| formula | space group | system | functional | remark | log10 of the vacancies per host atom needed to trap half of the S (100 °C) | log10 of the vacancies per host atom needed to trap half of the S (400 °C) | log10 of the vacancies per host atom needed to trap half of the S (800 °C) |
|---|---|---|---|---|---|---|---|
| AlIr | Pm-3m, #221 | S bound to the Al vacancy | DFT (r2SCAN) | not checked against measurements; the real crystal is probably full of vacancies, unlike this ideal one; the small cell strains the interstitial, raising its energy | -45.9 | -25.9 | -16.7 |
| NTi | Fm-3m, #225 | S bound to the Ti vacancy | RPBE on rescaled r²SCAN geometries | not checked against measurements; the small cell strains the interstitial, raising its energy | -26.7 | -15.2 | -9.8 |
| RuSi | Pm-3m, #221 | S bound to the Si vacancy | PBEsol on rescaled r²SCAN geometries | not checked against measurements; the small cell strains the interstitial, raising its energy | -66.5 | -36.9 | -23.1 |
| Al2Cu | I4/mcm, #140 | S bound to the Cu vacancy | RPBE on rescaled r²SCAN geometries | not checked against measurements | -7.9 | -5.1 | -3.9 |
| Cu | Fm-3m, #225 | one sulfur atom captured by a single vacancy | RPBE on rescaled r²SCAN geometries | not checked against measurements | -36.5 | -20.7 | -13.4 |